Calculations on P replacing Ga in ordered Ga₀.₅Al₀.₅Sb in P4̄m2, #115 (ordered structure, atoms exchanged with the bulk elements) with r2SCAN+rVV10 with HSE06 band edges (remark: not checked against measurements) yield a formation energy ΔE_f with the Fermi level at the center of the bandgap of 2.06 eV and a favoured charge state with the Fermi energy at the middle of the band gap of 1 e.
With HSE06, we obtain for vanadium replacing Ti in tetragonal lead titanium oxide (atoms exchanged with reservoirs of the pure elements) (remark: a hybrid suits this metal reservoir poorly; not checked against measurements) a formation energy ΔE_f with the Fermi level at the center of the bandgap of 1.70 eV, a favoured charge state with the Fermi energy at the middle of the band gap of 0.00 e, a defect formation energy at the valence band maximum (q = +1) of 0.66 eV, a defect formation energy at the valence band maximum (q = 0) of 1.70 eV and a defect formation energy at the valence band maximum (q = -1) of 4.08 eV.
With r2SCAN+rVV10 with HSE06 band edges, we obtain for Gd replacing Al in ordered AlSb₀.₇₅As₀.₂₅ in P4̄3m, #215 (ordered structure, atoms exchanged with the bulk elements) (remark: the guest's 4f shell is frozen; not checked against measurements) a formation energy ΔE_f with the Fermi level at the center of the bandgap of -0.27 eV and a favoured charge state with the Fermi energy at the middle of the band gap of 0.00 e.
Calculations on Sc on Mg's site in MgZn3Se4 in P-43m (an ordered alloy, with the pure elements as reservoirs) with HSE06 (remark: a hybrid suits this metal reservoir poorly; not checked against measurements) yield a formation energy ΔE_f with the Fermi level at the center of the bandgap of -0.82 eV, a favoured charge state with the Fermi energy at the middle of the band gap of 1 e and a defect formation energy at the valence band maximum (q = +1) of -2.14 eV.
With rev-vdW-DF2 with HSE06 band edges, we obtain for Be replacing Bi in BiSbTe₃ in P2/m, #10 (ordered structure, atoms exchanged with the bulk elements) (remark: an unsure finite-size correction; not checked against measurements) a formation energy ΔE_f with the Fermi level at the center of the bandgap of 0.51 eV and a favoured charge state with the Fermi energy at the middle of the band gap of -1 e.
Calculations on a W interstitial in galena (lead sulphide) (atoms exchanged with reservoirs of the pure elements) with rev-vdW-DF2 with HSE06 band edges (remark: a lower state may be missing; not checked against measurements) yield a formation energy ΔE_f with the Fermi level at the center of the bandgap of 3.74 eV and a favoured charge state with the Fermi energy at the middle of the band gap of 4 e.
With rev-vdW-DF2 with HSE06 band edges, we obtain for C replacing Zn in ordered Mg₀.₅Zn₀.₅O in Pmc2₁, #26 (ordered structure, atoms exchanged with the bulk elements) (remark: not checked against measurements) a formation energy ΔE_f with the Fermi level at the center of the bandgap of 2.49 eV and a favoured charge state with the Fermi energy at the middle of the band gap of 2 e.
Calculations on Co replacing Ga in CuAu-ordered Ga₀.₅Al₀.₅As (ordered structure, atoms exchanged with the bulk elements) with rev-vdW-DF2 with HSE06 band edges (remark: not checked against measurements) yield a formation energy ΔE_f with the Fermi level at the center of the bandgap of 1.68 eV and a favoured charge state with the Fermi energy at the middle of the band gap of -1 e.